Computed values

V₇Ni in Im3̄m by DFT (LDA) -> density of states within about 0.4 eV of the Fermi level 1.382 states/eV per atom
AgAl7 in P4/mmm, neutral Al vacancy (site 1 of 4), 32-atom cell by v2-sregTM -> density of states within about 0.4 eV of the Fermi level 0.382 states/eV per atom
AgSn₂ in I4/mmm, Ga_{Sn} defect, 1-in-18 replacement by DFT-HSE06 -> density of states within about 0.4 eV of the Fermi level 0.356 states/eV per atom
La2ScPt3Si4 in P-4m2 by r²SCAN+SOC -> density of states within about 0.4 eV of the Fermi level 0.394 states/eV per atom
V₃C₂Si in P6₃/mmc, Al_{Si} defect, 1-in-8 replacement by DFT-r2SCAN -> density of states within about 0.4 eV of the Fermi level 0.636 states/eV per atom
Rb₂AgBr₃Cl in Amm2 by LAK -> density of states within about 0.4 eV of the Fermi level 0.337 states/eV per atom
PdNiZn₅ in P4/mmm, Vac_{Ni}⁰ defect, 28 atoms per supercell by r²SCAN+rVV10 -> density of states within about 0.4 eV of the Fermi level 0.335 states/eV per atom
Sc2PdCu in P4/mmm by DFT-HSE06 -> density of states within about 0.4 eV of the Fermi level 0.555 states/eV per atom
Y₂Mo₂O₇ in I4₁/amd by DFT-HSE06 (remark: doubtful: the cells may be in different spin or electronic states, so their differences needn't come from the stated change) -> density of states within about 0.4 eV of the Fermi level 0.136 states/eV per atom, spin polarisation near the Fermi level 100 %
Y₄SiGeS₂ in I4̄m2 by DFT-PBEsol -> density of states within about 0.4 eV of the Fermi level 0.277 states/eV per atom
Cr₂Pt₉Cu in P4/mmm, Ti_{Cr} defect, 1-in-8 replacement by DFT-r2SCAN -> density of states within about 0.4 eV of the Fermi level 0.985 states/eV per atom, spin polarisation near the Fermi level 30.52 %, net spin moment of the cell 21.54 μB, largest spin moment on one atom 3.183 μB
Y₅SbSe₄ in C2/m, Br_{Se} defect (site 2 of 2), 1-in-20 replacement by DFT-PBEsol -> density of states within about 0.4 eV of the Fermi level 0.482 states/eV per atom
TiNbO4 in Cm, neutral O vacancy (site 7 of 9), 36-atom cell by r²SCAN+rVV10 (remark: doubtful: the average over energy may be far from the value at the Fermi level itself, and can even change the other way) -> density of states within about 0.4 eV of the Fermi level 0.451 states/eV per atom
Zr₆PdSn₂ in P31m, In_{Sn} defect, 1-in-6 replacement by DFT-HSE06 -> density of states within about 0.4 eV of the Fermi level 0.674 states/eV per atom
ZnGeAs2 in P-4m2 by DFT-PBEsol -> density of states within about 0.4 eV of the Fermi level 0.079 states/eV per atom
hexagonal tantalum diboride, Ca_{Ta} defect, 1-in-24 replacement by DFT-r2SCAN -> density of states within about 0.4 eV of the Fermi level 0.282 states/eV per atom
ScHfZnIn in P4mm, Hg_{Zn} defect, 1-in-8 replacement by DFT-HSE06 -> density of states within about 0.4 eV of the Fermi level 0.512 states/eV per atom
Ca2PtGe3 in P6/mmm, Al substituting for Ge, 1 in 12 by DFT-PBEsol -> density of states within about 0.4 eV of the Fermi level 0.334 states/eV per atom
GdCuGe in P63/mmc by DFT-r2SCAN -> density of states within about 0.4 eV of the Fermi level 0.291 states/eV per atom, spin polarisation near the Fermi level 45.52 %, largest spin moment on one atom 6.818 μB
AlNbCN in P3m1, Hf_{Nb} defect (next to 1 C and 4 N), 1-in-12 replacement by HSEsol -> density of states within about 0.4 eV of the Fermi level 0.130 states/eV per atom
τ4-FeAl₃Si₂ in Pbcn, Ge_{Si} defect, 1-in-8 replacement by HISS -> density of states within about 0.4 eV of the Fermi level 0.192 states/eV per atom
Mg2LaSi2 in I4/mmm, As substituting for Si, 6.25% As by vdW-DF -> density of states within about 0.4 eV of the Fermi level 0.415 states/eV per atom
In₂AlTe₄ in I4̄2m, Ge_{In} defect, 1-in-8 replacement by DFT (LDA) -> density of states within about 0.4 eV of the Fermi level 0.252 states/eV per atom
NaLiFe2P2 in P4mm, Sb substituting for P (site 2 of 2), 1 in 8 by DFT-PBEsol -> density of states within about 0.4 eV of the Fermi level 0.581 states/eV per atom
Fe₂Co₅Ni₂Pd₃ in C2/m by DFT-r2SCAN -> density of states within about 0.4 eV of the Fermi level 0.748 states/eV per atom, spin polarisation near the Fermi level -67.57 %, largest spin moment on one atom 3.192 μB
Ir₂Ni₃Cu₃Al₈ in P4mm, Vac_{Cu}⁰ defect (next to 8 Al, 5 Cu and 1 Ni), 32 atoms per supercell by BLYP -> density of states within about 0.4 eV of the Fermi level 0.353 states/eV per atom
PdAu₄Ag₅ in P4/mmm, Vac_{Ag}⁰ defect (site 2 of 3), 40 atoms per supercell by DFT-r2SCAN -> density of states within about 0.4 eV of the Fermi level 0.323 states/eV per atom
Zr₈C₅N₃ in R3̄m by GAM -> density of states within about 0.4 eV of the Fermi level 0.241 states/eV per atom
TiBi₄ in C2/c, Zr_{Ti} defect, 1-in-6 replacement by HSE12s -> density of states within about 0.4 eV of the Fermi level 0.534 states/eV per atom
Ir₂RhPt₁₂ in I4/m by DFT-r2SCAN -> density of states within about 0.4 eV of the Fermi level 1.423 states/eV per atom, energy of mixing from RhPt4 and IrPt4 in the I4/m structure -1.495 meV/atom
CsCl-type ruthenium monosilicide, W_{Si} defect, 1-in-16 replacement by r²SCAN+SOC -> density of states within about 0.4 eV of the Fermi level 0.343 states/eV per atom
In₃Ga₃P₂Sb₄ in Cm, Cd_{In} defect (site 1 of 3), 1-in-9 replacement by r²SCAN+SOC -> density of states within about 0.4 eV of the Fermi level 0.127 states/eV per atom